Computed values

Ni-Pd-Zn compound NiPd2Zn (No. 123), double counting: fixed, kelvin: 300 by PBEsol+DMFT at 300 K with a fixed double counting → magnetic-ion PDOS normalized to the total DOS at the poorer DMFT gap edge (0 when the gap is absent or determined by a wide band) 0.0 %
sodium manganese hydride (NaMnH3) (No. 221), double counting: fixed, kelvin: 600 by PBEsol+DMFT at 600 K with a fixed double counting → magnetic-ion PDOS normalized to the total DOS at the poorer DMFT gap edge (0 when the gap is absent or determined by a wide band) 0.0 %